Compound  System  Theory  Remark  Stable charge with the Fermi level at the VBM of amorphous InGaZn4O7 [e]  Stable charge with the Fermi level at the CBM of amorphous InGaZn4O7 [e]
nitrogen on the oxygen site near the interface of a-HfO₂ on a-InGaZn₄O₇  0.5 Å into the amorphous InGaZn4O7 from interface 1  r2SCAN  one site in one model; shallow levels aren't counted  1  -1